Computed values

Crystal & Space group & System & Method & Remark & Result \\
\hline
clean (10-10) facet of GaN & - & ordered monolayer of the phosphonic acid C6H2F5O3P (R-PO(OH)2 → RPO3H* + H*, R = pentafluorophenyl, H* on a surface anion), 4.06 molecules per nm², 2 per cell & rev-vdW-DF2 & this kind of calculation missed its lab check; such tilts were far too large; protons moved, so the layer isn't quite the equation's product & mean chain tilt from the substrate normal 22.5 deg \\
reaction MoOCl4(g) + 4/3 NH3(g) → Mo(s) + 1/6 N2(g) + NO(g) + 4 HCl(g) & - & - & r2SCAN+rVV10//rev-vdW-DF2 & this method missed its lab check, putting depositions too far uphill & electronic reaction energy ΔE_r 5.48 eV; ΔG at 200 °C with each gas at 1 bar 3.22 eV; ΔG at 300 °C with each gas at 1 bar 2.84 eV; ΔG at 400 °C with each gas at 1 bar 2.46 eV \\
β-Si3N4(0001) with Cl and NH coverages of 6.0 and 6.0 nm⁻², respectively & - & etch step (*N)2(*NH)SiCl + Cl2(g) → (*N)(*NH)SiCl2 + *NCl (Cl2 breaking the Si-N back bond (to *N)), 1.50 nm² cell & r2SCAN+rVV10 & - & d(Si–Cl) of the new bond in the product 2.06 Å; d(N–Cl) of the new bond in the product 1.76 Å \\
2H-MoS2 & P6_3/mmc, No. 194 & vacancy–Nb complex (V_S–Nb_Mo), 2H polytype, at the measured lattice, charge -1, atom: Nb with 5 S at 2.41 to 2.43 Å and 2 Mo at 3.09 Å, part of the defect & r2SCAN ΔSCF & such values missed their lab check, which had only other elements & ΔE_B(Nb 3d) relative to Nb_Mo (q = -1) 0.04 eV; initial-state contribution to the Nb 3d core-level shift relative to substitutional Nb on the Mo site in charge state -1 0.11 eV; core-hole screening contribution to the Nb 3d binding-energy shift with respect to substitutional Nb_Mo with charge -1 -0.07 eV \\
hydroxylated α-Al2O3(0001), with 15.3 bridging OH per nm² & - & reaction O-InMe2* + H2O → O-InMe(OH)* + CH4 (co-reactant's ligand exchange; following O-H* + InMe3 → O-InMe2* + CH4; the grafted In is bonded to one O and one OH of the surface), 1.37 nm² cell & HSE06-D3(BJ)//r2SCAN+rVV10 & r2SCAN+rVV10 missed its lab check on barriers & E(TS) − E(adsorbed reactants) 1.08 eV; transition-state energy relative to the separated reactants 0.40 eV; reverse activation energy relative to the adsorbed products 1.28 eV \\
cubic PtAl2 & Fm-3m, No. 225 & Mg impurity, rich limits set by the pure elements or spontaneous vacancies, ignoring other compounds & PBEsol on r2SCAN geometries & the same calculation in r2SCAN missed its lab check & activation energy for Al-vacancy-mediated diffusion at equilibrium under Pt-rich conditions, referenced to the most stable site 2.05 eV; equilibrium activation energy Q for diffusion via Al vacancies in the Al-rich limit, measured from its lowest-energy site 3.35 eV \\
non-crystalline ZnSnO3 & - & one Ne atom, at one cell's bottleneck, in a ring of 2 Sn, 4 Zn and 6 O atoms, centred 1.44 Å from the nearest atom of the undisturbed glass, closest contact Ne to O 2.18 Å, at the transition state & r2SCAN+rVV10 & a learned potential made the glass; bonds of the glass change & Bader charge on Ne -0.06 e; maximum host-atom displacement 1.34 Å; deformation energy of the glass 1.56 eV \\
gas-phase dissociation Al(EtCp)Me → Al(EtCp) + CH3 & - & - & CCSD(T)//ωB97X-D3(BJ) & not checked against measurements & dissociation energy at 0 K 1.01 eV \\
reaction Ti(N(CH3)2)4(g) → Ti(s) + 4 HCN(g) + 2 H2(g) + 4 CH4(g) & - & - & rev-vdW-DF2 & this method missed its lab check, putting depositions too far uphill & electronic reaction energy ΔE_r 7.04 eV; ΔG at 200 °C with each gas at 1 bar -0.01 eV; ΔG at 300 °C with each gas at 1 bar -1.28 eV; ΔG at 400 °C with each gas at 1 bar -2.53 eV \\
diamond cubic Si & - & O–Te complex (O_i–Te_Si), charge +1, spin 1/2, about Cs symmetry, nucleus: Te with 4 Si at 2.58 to 2.68 Å, part of the defect, 2.68 Å from the atom with the most spin & PBEsol on HSE06 geometries & probably depends on the cell's size; the isotropic part lacks core polarization; in a test radical the isotropic part was over 25% off the all-electron value & isotropic ¹²⁵Te hyperfine coupling a -2370 MHz; anisotropic ¹²⁵Te hyperfine constant b (A∥ = a + 2b) 7.57 MHz \\
bare monoclinic HfO2(-111) & - & reaction SiH4 → SiH3* + H* (dissociative adsorption), 1.31 nm² cell & r2SCAN+rVV10 & - & E_HOMO (slab, vs. vacuum, before reaction) -6.86 eV; energy of the slab's lowest unoccupied state relative to the vacuum level before reaction -2.34 eV; out-of-plane dipole moment change per cell from the starting surface to the transition state (outward positive) -0.16 e Å \\
monoclinic InGaZnO4 & P2/m, No. 10 & vacancy–N complex (V_Zn–N_O), with its cations ordered, on the O site with 2 Ga + 2 Zn neighbours at a mean 1.99 Å, net spin 1 μB at charge +2 and 2 μB at charge +1, in a metastable form at charge +2 & r2SCAN + one-dimensional multiphonon theory with HSE06 coupling & the same atoms are lower as another defect; other routes probably dominate; such values missed their lab check badly, and real capture can be far faster & σ_n (direct multiphonon, 300 K, q = +2) 1e-15 cm² \\